DFT results

According to r²SCAN, a-Ga-Zn-O (Ga:Zn = 1:2) containing an O_i defect (mean over sites) (remark: a learned potential made the glass; not checked against measurements; it may sooner change its charge at some sites; a lower hop is often missed) has a lowest single-hop barrier (charge -2, the spare oxide ion moves on) of 0.79 eV. At the optB88-vdW//rev-vdW-DF2 level, the CH3CH2CH2CH2/TiSi(210) adsorption system (Si-terminated surface, crystal axes chosen so that b < c < a) (remark: the same calculation in rev-vdW-DF2 missed its lab check) shows a formation energy (against CH4(g) and H2(g)) of 2.07 eV. According to PBEsol, the complex formed by a substitutional W impurity at the Mo site and a substitutional C impurity at the S site in molybdenite (MoS2) (space group P6_3/mmc) (2H polytype, at the measured lattice, charge 0, Cs symmetry) has a bond length C-W (at the defect) of 2.020 Å. According to PBEsol on rescaled r²SCAN geometries, interstitial O in Ti3SiC2 (space group P63/mmc) (O takes a site of C and pushes that atom out, under 1 bar each of H2O and H2, if no compound forms) (remark: not checked against measurements; the lowest interstitial has a host atom off its site, which may take a high barrier to reach; beyond the dilute limit, so only a formal value) has a log10 of the solubility in O atoms per host atom (100 °C) of 0.6, a log10 of the solubility in O atoms per host atom (400 °C) of -0.6 and a log10 of the solubility in O atoms per host atom (800 °C) of -0.9.